First-principles data

DFT (r2SCAN) gives a 2D form of BiScSTe2 (+3% biaxial strain in its plane) (remark: doubtful) an ionization potential of 6.45 eV. PBE+rVV10L gives a 2D form of PtSSe an ionization potential of 5.91 eV. DFT (PBEsol) gives a 2D form of WSSe (remark: doubtful) an ionization potential of 5.82 eV. DFT (PBEsol) predicts that a 2D form of BiSbSe2Te (remark: doubtful) has an ionization potential of 5.69 eV. DFT (r2SCAN) gives a 2D form of ordered W0.5Mo0.5Se2 (+0.8% biaxial strain in its plane) an ionization potential of 5.47 eV. HSE06@PBE gives a 2D form of Sb2Te3 (diantimony tritelluride) (+2% biaxial strain in its plane) an ionization potential of 5.35 eV. r²SCAN+rVV10 predicts that a 2D form of Pt3S3Te2Se (-1% biaxial strain in its plane) (remark: doubtful) has an ionization potential of 5.24 eV. AM05 gives a 2D form of PbZnTe2 (+0.5% biaxial strain in its plane) (remark: doubtful) an ionization potential of 5.38 eV.